formula  theory  dopant segregation energy referenced to the bulk [eV]  shift in the Schottky barrier for electrons [eV]  ΔV (doped − undoped) [Å^3]
indium dopant replacing silicon at site 1 of atomic plane 2 (coordinated by 4 Si) at the interface between silicon and amorphous Ti0.62Si0.38, sample 1  r2SCAN (VASP, relaxed, spin orbit: False)  -0.702  0.257  7.79